Calculated properties

rutile TiO2 with 1 Y for Ti and 1 interstitial H in 8 formula units, lowest arrangement found, stress-free, space group P1, the ideal rutile cell's axes a ≤ b | PBEsol on r2SCAN+rVV10 geometries (remark: not checked against measurements) | average titanium Born charge along a: 5.60 e | mean titanium dynamical effective charge along the b axis: 5.73 e | average Born effective charge of Ti along the c axis: 6.69 e | average yttrium Born charge along a: 4.22 e | mean yttrium dynamical effective charge along the b axis: 4.35 e | average Born effective charge of Y along the c axis: 4.97 e
RP-phase Sr2TiO4 with 1 Ca_Sr per 4 f.u., stress-free, space group Cm, the ideal Ruddlesden-Popper cell's axes a ≤ b | PBEsol on r2SCAN+rVV10 geometries (remark: not checked against measurements) | average titanium Born charge along a: 7.01 e | mean titanium dynamical effective charge along the b axis: 6.98 e | average Born effective charge of Ti along the c axis: 5.16 e | average oxygen Born charge along a: -2.94 e | mean oxygen dynamical effective charge along the b axis: -2.93 e | average Born effective charge of O along the c axis: -2.65 e
rutile-phase TiO2 with 1 substitutional Hf on the Ti sublattice per 8-formula-unit supercell, C2/m phase in a (001) film, misfit strain um = -2%, referred to ideal rutile axes a ≤ b | PBEsol on r2SCAN+rVV10 geometries (remark: not checked against measurements) | average titanium Born charge along a: 6.29 e | mean titanium dynamical effective charge along the b axis: 6.29 e | average Born effective charge of Ti along the c axis: 7.36 e | average hafnium Born charge along a: 6.03 e | mean hafnium dynamical effective charge along the b axis: 6.03 e | average Born effective charge of Hf along the c axis: 6.99 e
perovskite (CaTiO3)_8 containing 3 Ca-site La and 3 Ti-site Al, one quasirandom arrangement, vanishing stress tensor, sp. gr. P1, pseudocubic directions labeled so that a ≤ b ≤ c | PBEsol on r2SCAN+rVV10 geometries (remark: not checked against measurements) | average titanium Born charge along a: 6.37 e | mean titanium dynamical effective charge along the b axis: 6.43 e | average Born effective charge of Ti along the c axis: 5.72 e | average aluminum Born charge along a: 3.25 e | mean aluminum dynamical effective charge along the b axis: 3.24 e | average Born effective charge of Al along the c axis: 3.79 e
rutile-type TiO2 with 1 Mg and 2 Ta substituted on the Ti sublattice per 16-formula-unit cell, most stable configuration found, cell and ions fully relaxed, Cm symmetry, ideal rutile axes (a ≤ b) | PBEsol on r2SCAN+rVV10 geometries (remark: not checked against measurements; the rutile cell can't hold a distortion that may lower it) | average titanium Born charge along a: 6.01 e | mean titanium dynamical effective charge along the b axis: 6.01 e | average Born effective charge of Ti along the c axis: 7.44 e | average tantalum Born charge along a: 7.60 e | mean tantalum dynamical effective charge along the b axis: 7.60 e | average Born effective charge of Ta along the c axis: 8.18 e
SrTiO3–BaTiO3 perovskite superlattice with (111) orientation, 2 and 2 cation planes in turn, stress-free, space group Cm, pseudocubic axes a ≤ b ≤ c | PBEsol on r2SCAN+rVV10 geometries (remark: not checked against measurements) | average titanium Born charge along a: 6.73 e | mean titanium dynamical effective charge along the b axis: 6.70 e | average Born effective charge of Ti along the c axis: 6.61 e | average oxygen Born charge along a: -3.14 e | mean oxygen dynamical effective charge along the b axis: -3.13 e | average Born effective charge of O along the c axis: -3.10 e
RP-phase Sr3Ti2O7 with 2 Zr_Ti per 2 f.u., lowest arrangement found, stress-free, space group P21/m, the ideal Ruddlesden-Popper cell's axes a ≤ b | PBEsol on r2SCAN+rVV10 geometries (remark: not checked against measurements; its symmetry isn't settled) | average titanium Born charge along a: 6.44 e | mean titanium dynamical effective charge along the b axis: 6.44 e | average Born effective charge of Ti along the c axis: 5.70 e | average oxygen Born charge along a: -2.87 e | mean oxygen dynamical effective charge along the b axis: -2.87 e | average Born effective charge of O along the c axis: -2.73 e
rutile-type TiO2 with 1 Er and 1 Ta substituted on the Ti sublattice per 8-formula-unit cell, most stable configuration found, cell and ions fully relaxed, Cm symmetry, ideal rutile axes (a ≤ b) | PBEsol on r2SCAN+rVV10 geometries (remark: not checked against measurements) | average titanium Born charge along a: 5.76 e | mean titanium dynamical effective charge along the b axis: 5.76 e | average Born effective charge of Ti along the c axis: 6.89 e | average erbium Born charge along a: 4.32 e | mean erbium dynamical effective charge along the b axis: 4.32 e | average Born effective charge of Er along the c axis: 5.27 e
Zn-doped anatase TiO2 with 1 Zn substituting for Ti and 1 oxygen vacancy per 8 formula units, most stable configuration found, fully relaxed cell, Cm symmetry, parent anatase axes a ≤ b | PBEsol on r2SCAN+rVV10 geometries (remark: not checked against measurements) | average titanium Born charge along a: 6.35 e | mean titanium dynamical effective charge along the b axis: 5.39 e | average Born effective charge of Ti along the c axis: 5.51 e | average zinc Born charge along a: 2.62 e | mean zinc dynamical effective charge along the b axis: 1.82 e | average Born effective charge of Zn along the c axis: 2.88 e
rutile TiO2 with 1 Si for Ti in 8 formula units, (101) film clamped to the lattice of SnO2, space group P1, the ideal rutile cell's axes | PBEsol on r2SCAN+rVV10 geometries (remark: not checked against measurements) | average titanium Born charge along a: 4.98 e | mean titanium dynamical effective charge along the b axis: 4.93 e | average Born effective charge of Ti along the c axis: 7.04 e | average silicon Born charge along a: 4.10 e | mean silicon dynamical effective charge along the b axis: 4.30 e | average Born effective charge of Si along the c axis: 5.56 e
a (001) superlattice of perovskite SrTiO3 and BaZrO3, 3 and 1 cation planes in turn, stress-free, space group Pc, pseudocubic axes a ≤ b | PBEsol on r2SCAN+rVV10 geometries (remark: not checked against measurements) | average titanium Born charge along a: 6.15 e | mean titanium dynamical effective charge along the b axis: 6.15 e | average Born effective charge of Ti along the c axis: 6.59 e | average zirconium Born charge along a: 6.17 e | mean zirconium dynamical effective charge along the b axis: 6.17 e | average Born effective charge of Zr along the c axis: 6.76 e
rutile (100) TiO2/SiO2 SL, stacking: 1/3 cation planes, applied stress: none, space group: P2/m, reference axes: ideal rutile cell | PBEsol on r2SCAN+rVV10 geometries (remark: not checked against measurements) | average titanium Born charge along a: 3.65 e | mean titanium dynamical effective charge along the b axis: 4.40 e | average Born effective charge of Ti along the c axis: 7.65 e | average silicon Born charge along a: 4.44 e | mean silicon dynamical effective charge along the b axis: 4.18 e | average Born effective charge of Si along the c axis: 4.12 e
Ba-doped anatase TiO2 with 1 Ba substituting for Ti and 1 oxygen vacancy per 8 formula units, most stable configuration found, fully relaxed cell, Cm symmetry, parent anatase axes a ≤ b | PBEsol on r2SCAN+rVV10 geometries (remark: not checked against measurements; the anatase cell is probably only metastable; the anatase cell is partly reconstructed; functionals give different space groups) | average titanium Born charge along a: 6.25 e | mean titanium dynamical effective charge along the b axis: 5.21 e | average Born effective charge of Ti along the c axis: 5.27 e | average barium Born charge along a: 2.85 e | mean barium dynamical effective charge along the b axis: 2.67 e | average Born effective charge of Ba along the c axis: 3.13 e
rutile-structured TiO2 with 2 yttrium substituted for titanium and 1 missing oxygen atom per 8 formula units, lowest-energy configuration found, (110) film under +2% biaxial strain, space group Imm2, ideal rutile axes with a ≤ b | PBEsol on r2SCAN+rVV10 geometries (remark: not checked against measurements; for one orientation of the dopants) | average titanium Born charge along a: 5.22 e | mean titanium dynamical effective charge along the b axis: 5.22 e | average Born effective charge of Ti along the c axis: 5.97 e | average yttrium Born charge along a: 4.09 e | mean yttrium dynamical effective charge along the b axis: 4.09 e | average Born effective charge of Y along the c axis: 4.69 e
Sc-doped anatase TiO2 with 2 Sc substituting for Ti and 1 oxygen vacancy per 12 formula units, space group P1, fully optimized lattice, most stable atomic arrangement found, axes referred to ideal anatase with a ≤ b | PBEsol on r2SCAN+rVV10 geometries (remark: not checked against measurements) | average titanium Born charge along a: 6.13 e | mean titanium dynamical effective charge along the b axis: 5.38 e | average Born effective charge of Ti along the c axis: 5.36 e | average scandium Born charge along a: 4.46 e | mean scandium dynamical effective charge along the b axis: 4.24 e | average Born effective charge of Sc along the c axis: 4.23 e
perovskite-type BaTiO3 in which calcium replaces 7 of the barium atoms in 8 formula units, stress-free crystal modeled by one SQS with Pm symmetry, pseudocubic lattice constants a ≤ b ≤ c | PBEsol on r2SCAN+rVV10 geometries (remark: not checked against measurements) | average titanium Born charge along a: 6.67 e | mean titanium dynamical effective charge along the b axis: 6.05 e | average Born effective charge of Ti along the c axis: 6.16 e | average oxygen Born charge along a: -3.07 e | mean oxygen dynamical effective charge along the b axis: -2.87 e | average Born effective charge of O along the c axis: -2.92 e
anatase TiO2 with 2 Zn for Ti and 2 O vacancies in 8 formula units, lowest arrangement found, stress-free, space group P21, the ideal anatase cell's axes a ≤ b | PBEsol on r2SCAN+rVV10 geometries (remark: not checked against measurements; the anatase cell is probably only metastable; the anatase cell is partly reconstructed) | average titanium Born charge along a: 5.24 e | mean titanium dynamical effective charge along the b axis: 5.20 e | average Born effective charge of Ti along the c axis: 5.33 e | average zinc Born charge along a: 2.44 e | mean zinc dynamical effective charge along the b axis: 2.35 e | average Born effective charge of Zn along the c axis: 2.56 e
rutile-phase TiO2 with 1 substitutional Zr on the Ti sublattice per 8-formula-unit supercell, (101) film coherently strained to IrO2, space group P-1, ideal rutile axes | PBEsol on r2SCAN+rVV10 geometries (remark: not checked against measurements; for one orientation of the dopants) | average titanium Born charge along a: 6.35 e | mean titanium dynamical effective charge along the b axis: 6.01 e | average Born effective charge of Ti along the c axis: 7.36 e | average zirconium Born charge along a: 6.28 e | mean zirconium dynamical effective charge along the b axis: 5.89 e | average Born effective charge of Zr along the c axis: 7.14 e
a (001) superlattice of anatase TiO2 and SiO2, 3 and 1 cation planes in turn, stress-free, space group C2, the ideal anatase cell's axes a ≤ b | PBEsol on r2SCAN+rVV10 geometries (remark: not checked against measurements) | average titanium Born charge along a: 5.79 e | mean titanium dynamical effective charge along the b axis: 5.79 e | average Born effective charge of Ti along the c axis: 4.77 e | average silicon Born charge along a: 3.92 e | mean silicon dynamical effective charge along the b axis: 3.92 e | average Born effective charge of Si along the c axis: 4.41 e
rutile-structured TiO2 with 2 scandium substituted for titanium and 1 missing oxygen atom per 8 formula units, lowest arrangement found, (110) film clamped to the lattice of IrO2, space group Imm2, the ideal rutile cell's axes a ≤ b | PBEsol on r2SCAN+rVV10 geometries (remark: not checked against measurements; for one orientation of the dopants) | average titanium Born charge along a: 5.30 e | mean titanium dynamical effective charge along the b axis: 5.30 e | average Born effective charge of Ti along the c axis: 5.99 e | average scandium Born charge along a: 4.31 e | mean scandium dynamical effective charge along the b axis: 4.31 e | average Born effective charge of Sc along the c axis: 4.87 e
rutile-phase TiO2, (101) film at 0% biaxial strain, space group P42/mnm, the ideal rutile cell's axes | PBEsol on r2SCAN+rVV10 geometries (remark: not checked against measurements) | average titanium Born charge along a: 6.28 e | mean titanium dynamical effective charge along the b axis: 6.29 e | average Born effective charge of Ti along the c axis: 7.65 e | average oxygen Born charge along a: -3.14 e | mean oxygen dynamical effective charge along the b axis: -3.14 e | average Born effective charge of O along the c axis: -3.83 e
anatase TiO2 with 1 Zn for Ti and 2 F for O in 8 formula units, lowest arrangement found, stress-free, space group P-42m, the ideal anatase cell's axes a ≤ b | PBEsol on r2SCAN+rVV10 geometries (remark: not checked against measurements) | average titanium Born charge along a: 5.94 e | mean titanium dynamical effective charge along the b axis: 5.94 e | average Born effective charge of Ti along the c axis: 5.70 e | average zinc Born charge along a: 2.89 e | mean zinc dynamical effective charge along the b axis: 2.89 e | average Born effective charge of Zn along the c axis: 2.43 e
perovskite-type SrTiO3 in which barium replaces 1 of the strontium atoms in 4 formula units, (001) film at +2% biaxial strain, space group Pmm2, pseudocubic axes a ≤ b | PBEsol on r2SCAN+rVV10 geometries (remark: not checked against measurements; functionals give different space groups; for one orientation of the dopants) | average titanium Born charge along a: 6.01 e | mean titanium dynamical effective charge along the b axis: 6.01 e | average Born effective charge of Ti along the c axis: 7.06 e | average oxygen Born charge along a: -2.89 e | mean oxygen dynamical effective charge along the b axis: -2.89 e | average Born effective charge of O along the c axis: -3.21 e
SrTiO3–LaAlO3 perovskite superlattice with (001) orientation, period of 3 + 1 cation planes, relaxed to zero stress, P4bm symmetry, axes apc ≤ bpc | PBEsol on r2SCAN+rVV10 geometries (remark: not checked against measurements) | average titanium Born charge along a: 7.05 e | mean titanium dynamical effective charge along the b axis: 7.05 e | average Born effective charge of Ti along the c axis: 5.93 e | average aluminum Born charge along a: 2.97 e | mean aluminum dynamical effective charge along the b axis: 2.97 e | average Born effective charge of Al along the c axis: 4.13 e